{"compound": "m-zirconia", "system": "(N(O)–H(i)) defect complex, lowest-energy configuration for each charge state", "method": "DFT (r2SCAN)", "remark": "not checked against measurements", "relaxation volume of the defect with charge 0 [Å3]": 0.4, "formation energy sensitivity to equibiaxial tensile strain in the (001) plane for the defect with charge 0, ∂E_form/∂ε [meV/%]": -87, "dE_f/dε (uniaxial stress ∥ [100], tensile ε > 0, q = 0) [meV/%]": -1}
{"compound": "polar orthorhombic (Pca21) Hf0.5Zr0.5O2 with V on 12.5% of the cation sites and compensating vacancies on 3.12% of the cation sites", "system": "stress-free, one quasi-random Zr14Hf13V4O64 cell, single domain, axis 1 the long one and 3 along the polarization as counted from fluorite", "method": "DFT (PBEsol)", "remark": "not checked against measurements", "C44 [GPa]": 55, "C55 [GPa]": 25, "C66 [GPa]": 70}
{"compound": "2H-molybdenum ditelluride", "system": "As(Mo)", "method": "r2SCAN+rVV10 with HSE06 band edges", "remark": "this method missed its lab check", "maximum stable charge state [e]": 1}
{"compound": "bare TiN(100)", "system": "reaction MoO2Cl2 → MoO2Cl* + Cl* at a full inhibitor layer of diethyl sulfide (bound by Et2S → C2H5S* + C2H5*; 2.2 per nm²), less one molecule per cell,, 1.78 nm² cell", "method": "r2SCAN+rVV10", "remark": "not checked against measurements; from a constrained structure, not a true saddle", "TS energy relative to separated reactants [eV]": -3.30, "ETS − EIS, with the adsorbed state as initial state (IS) [eV]": 1.24, "TS energy on the inhibited surface relative to that on the uninhibited surface, each at its best site [eV]": 0.66}